## tetragonal ordered In0.5Ga0.5S in P4/mmm
r2SCAN+D3(BJ) results
mean density of states in a window of roughly ±0.2 eV centred on EF: 0.334 states/eV per atom

## monoclinic ZrSnSe4 in P2/m
DFT-LDA results
mean density of states in a window of roughly ±0.2 eV centred on EF: 0.282 states/eV per atom
G_VRH: 17.70 GPa
E_VRH: 46.00 GPa

## Ga2PBi in R3m, -3% uniaxial strain along [0001]
PBE+D3 results
mean density of states in a window of roughly ±0.2 eV centred on EF: 0.135 states/eV per atom

## Nb2V3Mo3 in Pmm2
DFT (PBE) results
mean density of states in a window of roughly ±0.2 eV centred on EF: 1.030 states/eV per atom

## InBAsSb in R3m, at 1 GPa
RPBE results
mean density of states in a window of roughly ±0.2 eV centred on EF: 0.392 states/eV per atom

## trigonal YMoSe3 in P3m1, +2.4% biaxial strain parallel to (0001)
r2SCAN meta-GGA results
mean density of states in a window of roughly ±0.2 eV centred on EF: 0.352 states/eV per atom
spin polarisation near the Fermi level: -32.13 %
maximum local spin moment: 1.787 μB

## trigonal Pt6GeSi2 in P31m, +0.75% biaxial strain parallel to (0001)
AM05 results
remark: doubtful: the cell's symmetry or starting geometry may have kept it from a lower structure
mean density of states in a window of roughly ±0.2 eV centred on EF: 0.182 states/eV per atom

## Ca2HgSb in Fm-3m, +3% biaxial strain in the (111) plane, other dimensions held
DFT-LDA results
mean density of states in a window of roughly ±0.2 eV centred on EF: 0.746 states/eV per atom
mean carrier speed at the Fermi energy: 5.642 10⁵ m/s
average in-plane stress (tensile positive): 2.842 GPa

## zinc-blende TaN in F-43m
optB88-vdW results
mean density of states in a window of roughly ±0.2 eV centred on EF: 0.628 states/eV per atom
mean carrier speed at the Fermi energy: 3.954 10⁵ m/s

## cubic Au8S in F-43m, external pressure of 6 GPa
r2SCAN meta-GGA results
mean density of states in a window of roughly ±0.2 eV centred on EF: 0.107 states/eV per atom

## monoclinic PdNi in C2/m
DFT-LDA results
mean density of states in a window of roughly ±0.2 eV centred on EF: 1.635 states/eV per atom
spin polarisation near the Fermi level: -72.23 %
maximum local spin moment: 0.769 μB

## cubic GaGe in F-43m
DFT (PBEsol) results
mean density of states in a window of roughly ±0.2 eV centred on EF: 0.573 states/eV per atom
mean carrier speed at the Fermi energy: 7.694 10⁵ m/s
stiffness matrix element C11: 54.67 GPa
stiffness matrix element C12: 57.82 GPa
stiffness matrix element C44: 0.70 GPa